First-principles data

r2SCAN+U run on Rb2CoNp3O12 [P1] finished: energy above hull = 73 meV/atom, density = 6.02 g/cm³
r2SCAN run on BaPd2Au10 [Fmmm] finished: interband ε2 (0.5 eV) = 53, interband ε2 (0.75 eV) = 37, interband ε2 (1 eV) = 40, interband ε2 (1.25 eV) = 27, interband ε2 (1.5 eV) = 18, interband ε2 (2 eV) = 14